crystal, space group, method, total magnetic moment per atom [μB/atom]
Ru2Co2Ni, "P2/m, No. 10", HSE06, 1.33
Li3Ru, P63/mmc, HSE03, 0.28